When TaCl₅ on the bare RuAl(110) surface (coverage 1.00 per nm², reacted: split into TaCl4 (on Al and Ru) and Cl (on Al and Ru), 1 Ta-Cl bond opened) is calculated with rev-vdW-DF2 (remark: the same calculation in r2SCAN+rVV10 missed its lab check; other products may be lower), the reactive adsorption energy from the gas (negative if exothermic) is -3.74 eV.

When SiH2I2 adsorbed on fluorinated β-Ga2O3(010), with 2.9 terminal F and 8.7 bridging F per nm² (coverage 0.73 per nm², reacted: split into SiH2FI (with F from the surface, on Ga) and I (on Ga), 1 I-Si bond opened) is calculated with RPBE-D3//r2SCAN+rVV10 (remark: not checked against measurements; the surface is metastable, as it has a lower form; other products may be lower), the reactive adsorption energy from the gas (negative if exothermic) is -1.64 eV.